At the r2SCAN level, a substitutional As impurity at the Ge site next to a H interstitial in argutite (germania) (defect charge of 0) shows a Bader charge of Ge (one atom 2.7 Å from the defect's centre) of 2.58 e, a Bader charge of Ge (one atom 2.8 Å from the defect's centre) of 2.57 e, a Bader charge of O (mean over 2 atoms 2.8 Å from the defect's centre) of -1.28 e, a Bader charge of O (one atom 3.1 Å from the defect's centre) of -1.25 e, a Bader charge of O (one atom 3.4 Å from the defect's centre) of -1.30 e and a Bader charge of Ge (one atom 3.8 Å from the defect's centre) of 2.59 e.
At the r2SCAN level, substitutional Mg solute on the Ir site at a coherent (111) twin boundary in Ir (iridium) (space group Fm-3m) (remark: this method missed its lab check) shows a change in the fault energy per 1% of sites (estimated for a dilute random solution) of -9.2 mJ/m².
At the HSE06 ΔSCF on r2SCAN+rVV10 geometries level, an F atom (in F5W; bonded to W; F-W 1.86 Å; one of 2 alike) of reacted WF6 (split into F5W (on Hf and O) and F (on Hf)) on bare monoclinic HfO2(-111) (coverage 0.76 per nm²) (remark: its lab check passed, but had no case like this; other products may be lower) shows a core-level F 1s binding energy (from the vacuum level of the adsorbate-free surface, calibrated to one measured line) of 689.63 eV.
According to scalar-relativistic CCSD(T), an isolated Be⁰–La⁰ atom pair (ΔE = E_pair − ΣE_atom, lowest electronic state identified) (remark: not checked against measurements) has an interaction energy (1 Å apart) of 54.54 eV, an interaction energy (1.1 Å apart) of 36.97 eV, an interaction energy (1.2 Å apart) of 24.86 eV, an interaction energy (1.3 Å apart) of 16.68 eV, an interaction energy (1.4 Å apart) of 11.31 eV and an interaction energy (1.5 Å apart) of 7.844 eV.
According to B3LYP-D4/C-PCM, the first transition state in the aqueous cleavage of the Si-Sb bond of SiH2(OH)-SbH2 (a cluster model of antimony-doped silicon) by water (3 further explicit waters, in pure water, direct path with no adduct; at this point: Si-O forms, Si-Sb breaks and H transfer) has a Si-Sb distance (bond to the leaving group) of 3.358 Å, a magnitude of the imaginary frequency of 586 cm-1, a Si-O distance (forming bond) of 1.725 Å and an angle between the forming bond and the bond to the leaving group of 179 degrees.
At the HSE06 level, near-interfacial V_O defect with one H atom added, a-Al2O3 on a-InGaZn4O7 (0.7 Å into the a-Al2O3 from interface 1) (remark: one site in one model; includes a wider rearrangement of the stack; a lower structure may be missing; the passivant doesn't stay bonded at the defect; its depth differs with its charge; not checked against measurements) shows a binding energy (positive if bound) relative to interstitial H 4.5 Å into the amorphous Al2O3 (Fermi level at the VBM of amorphous InGaZn4O7) of 0.21 eV, a binding energy (positive if bound) relative to interstitial H 4.5 Å into the amorphous Al2O3 (Fermi level at mid-gap of amorphous InGaZn4O7) of 0.21 eV and a binding energy (positive if bound) relative to interstitial H 4.5 Å into the amorphous Al2O3 (Fermi level at the CBM of amorphous InGaZn4O7) of 0.21 eV.
At the r2SCAN with spin–orbit coupling + Boltzmann transport with a constant mean free path level, TiP-type zirconium monoarsenide (relaxed using the r2SCAN functional) (remark: the same calculation in r2SCAN missed its lab check) shows an ordinary weak-field Hall coefficient at 295 K (negative if electron-like) (field along a) of -13.3 ×10⁻¹⁰ m³/C, an ordinary weak-field Hall coefficient at 295 K (negative if electron-like) (field along c) of -6.41 ×10⁻¹⁰ m³/C and an ordinary weak-field Hall coefficient at 295 K (negative if electron-like) (averaged over directions) of -11.0 ×10⁻¹⁰ m³/C.
According to r2SCAN, an O atom (bonded to 4 Zn; 3.95 Å from the defect) at an O vacancy (charge +2; the missing O was bonded to 1 In and 3 Zn; nearest metals Zn at 1.7 Å, In at 2.0 Å, Zn at 2.6 Å, Zn at 3.1 Å and Zn at 3.2 Å) in a-InZnO (In:Zn = 1:3) (remark: such values missed their lab check; a learned potential made the glass) has a quadrupole coupling C_Q of ¹⁷O of 2.20 MHz and a field-gradient asymmetry η of 0.16.
At the CCSD(T)//ωB97X-D3(BJ) level, the gas-phase ion-pair formation e⁻ + Si(nPr)(OMe)2 → Si(nPr)(OMe)⁺ + OCH3⁻ + e⁻ (remark: not checked against measurements) shows a thermochemical threshold energy at 0 K of 9.57 eV.
According to HSE06, a substitutional Ni impurity at the In site in ordered In0.125Al0.875N (space group Cm) (chemically ordered alloy) (remark: this method missed its lab check) has a highest stable charge of 1 e and a lowest stable charge of -1 e.
At the r2SCAN level, an O atom (bonded to 3 In; to 3 In and 1 Zn without the defect; 2.36 Å from the defect) at an O vacancy (charge +2; the missing O was bonded to 3 In and 1 Ga; nearest metals In at 2.2 Å, Ga at 2.2 Å, In at 2.4 Å, In at 2.7 Å and Zn at 3.0 Å) in amorphous 4:1:1 indium-gallium-zinc oxide (remark: not checked against measurements; a learned potential made the glass; includes a lasting rearrangement of the glass; without the cell's charged background, about 0.2 eV higher per unit of positive charge; with the core hole its sign may differ) shows an initial-state O 1s binding-energy shift (relative to its element's mean in the defect-free film) of 0.40 eV and an initial-state O 1s binding-energy shift (relative to the same atom without the defect) of -0.02 eV.
According to r2SCAN, an O atom (bonded to 2 In and 1 Ga; 3.84 Å from the defect) at interstitial H (charge -1; as a hydroxyl; nearest metals Ga at 2.7 Å, Zn at 2.7 Å, In at 2.9 Å, In at 2.9 Å and In at 3.1 Å) in amorphous In-Ga-Zn oxide (In:Ga:Zn = 2:2:1) (remark: not checked against measurements; a learned potential made the glass; metals trap two of the electrons, and in HSE06 such forms are almost never as stable as charge +1; without the cell's charged background, about 0.2 eV higher per unit of positive charge; with the core hole its sign may differ) has an initial-state O 1s binding-energy shift (relative to its element's mean in the defect-free film) of 0.20 eV and an initial-state O 1s binding-energy shift (relative to the same atom without the defect) of -0.04 eV.
At the rev-vdW-DF2 level, Pd(100) with one top-layer Pd atom replaced by O (O moves off-site on relaxation) (remark: this method missed its lab check on pure metals) shows a substitution energy (O taken from gaseous H2O minus H2, Pd returned to solid Pd) of 1.45 eV and a segregation energy (from the like site 3.9 Å deep, negative if this site is favored) of -1.87 eV.
According to r2SCAN+rVV10, an isolated slab with 8 metal-atom layers built from bulk P42/nmc Hf0.5Zr0.5O2 in the (001) orientation (indices defined for lattice constants 3.6, 3.6, 5.2 Å, hafnium and zirconium occupying alternate planes, nothing adsorbed) (remark: the same calculation in HSE06 missed its lab check; the k-mesh can miss a band edge) has an ionisation energy (from the bulk band edge, mean of both faces) of 8.25 eV.
At the TASK level, V_O defect in the interface region of a-HfO2 on a-In3GaZn2O8 (3.3 Å from interface 1 in a-HfO2, coordinated by 4 Hf) (remark: one site in one model; shallow levels aren't counted; a nearby site is lower; a lower state of another sort isn't counted; includes a wider rearrangement of the stack; a lower structure may be missing) shows a stable charge across the gap of amorphous In3GaZn2O8 of 2 e.
According to ωB97M-V//ωB97X-D3(BJ), gaseous Nb(OMe)3 (name: trimethoxoniobium) (remark: not checked against measurements) has a vertical ionization energy of 5.89 eV, an adiabatic ionization energy of 5.80 eV, an adiabatic electron affinity of 0.01 eV and an anion vertical detachment energy of 0.40 eV.
At the r2SCAN level, polar orthorhombic (Pca21) HfO2 with N on 1.56% of the anion sites and F on 1.56% of the anion sites (σ = 0, Hf32O62NF simulation cell, monodomain, direction 1 = longest axis, direction 3 = +P defined from the fluorite structure) (remark: not checked against measurements) shows a piezoelectric constant d33 of -1.3 pm/V, a piezoelectric constant d31 of -3.5 pm/V, a piezoelectric constant d32 of -1.7 pm/V, a piezoelectric constant d15 of -3.2 pm/V, a piezoelectric constant d24 of 6.3 pm/V and a piezoelectric constant d33,f of a clamped film (along c) of -2.80 pm/V.
According to transition-state theory on optB88-vdW//r2SCAN+rVV10 (no better than guessing on published processes), the initial uptake of trichloro(cyclopentadienyl)hafnium with no inhibitor on bare copper(111) versus amorphous SiO2, OH coverage 4.1 nm⁻² (gas-phase precursor at a pressure of 10 Pa) (remark: r2SCAN+rVV10 missed its lab check on sticking probabilities; first steps on ideal surfaces, not a film's selectivity; one patch of a glass that a learned potential made; the limits are for a further step that takes 1 s or no time; the slab has a lower form; this approach missed its lab check on selectivity; uptake on SiO2 may be too low) has a lower limit of log10 of the uptake rate on Cu(111) over that on SiO2 (150 °C) of -8.7, a lower limit of log10 of the uptake rate on Cu(111) over that on SiO2 (250 °C) of -9.6, a lower limit of log10 of the uptake rate on Cu(111) over that on SiO2 (350 °C) of -9.9, a upper limit of log10 of the uptake rate on Cu(111) over that on SiO2 (150 °C) of 0.1, a upper limit of log10 of the uptake rate on Cu(111) over that on SiO2 (250 °C) of 0.7 and a upper limit of log10 of the uptake rate on Cu(111) over that on SiO2 (350 °C) of 1.0.
According to r2SCAN+rVV10, HCl adsorbed on bare amorphous InGaZnO4 (coverage 0.86 per nm², intact) (remark: one small patch, and a learned potential made the glass; at best metastable, as a reacted form is lower in r2SCAN+rVV10) has a net Bader charge on the adsorbate of -0.06 e and a vacuum level shift on adsorption of 0.43 eV.
According to transition-state theory on optB88-vdW//r2SCAN+rVV10, RuO4 adsorbed on amorphous Ta2O5 with 4.7×10¹⁴ OH/cm² (1.27 nm² surface unit cell, gas-phase pressure of 10 Pa) (remark: not checked against measurements; one patch of a glass that a learned potential made; the slab has a lower form) has a log10 of the equilibrium fractional coverage by the intact molecule, ignoring reactions (250 °C) of -5.4.
At the ωB97X-D3(BJ) level, gaseous HfCl2(OH)2⁻ (doublet, anion of: dichlorodihydroxohafnium) shows a Hf-Cl distance (center to ligand) of 2.494 Å, a Hf-O distance (center to ligand) of 1.994 Å, a Cl-Hf-Cl angle of 91 degrees, a smallest Cl-Hf-O angle of 91 degrees, a largest Cl-Hf-O angle of 157 degrees and a O-Hf-O angle of 97 degrees.
At the r2SCAN on r2SCAN+rVV10 geometries level, a surface O atom (bonded to 5 Al; 4.4 Å below the adsorbate-free surface's top heavy atom; one of 3 alike) beside reacted SiH2I2 (split into SiH (on O), H (on Al) and 2 × I (on Al)) on bare, unpassivated (0001) surface of the α polymorph of Al2O3 (0.73 nm⁻² coverage) (remark: other products may be lower) shows a Bader charge of O (ground state) of -1.71 e and a Bader charge of O (with the core hole, counting its charge) of -1.00 e.
At the HSE06-D3(BJ)//r2SCAN+rVV10 level, the reaction Sn (second layer) + Si (top layer) → Sn (top layer) + Si (second layer) (direct exchange between the top two layers; the two bonded atoms swap places directly, with no adatom or vacancy to help) on hydrogen-passivated silicon (001) 2×1 surface at +3.0% strain parallel to the surface (2.51 nm² surface cell) (remark: not checked against measurements) shows a reaction energy of 0.17 eV.
According to r2SCAN, an interstitial O2 molecule in a-InGaZnO of composition In:Ga:Zn = 1:2:1 (charge 0, as a triplet O2 molecule, with O bonded to no metal, and O bonded to Zn at 2.46 Å) (remark: a learned potential made the glass) has a O-O bond length of 1.210 Å, a highest harmonic wavenumber of the defect's atoms, with the host held of 1545 cm-1 and a mean Bader charge of that O of -0.06 e.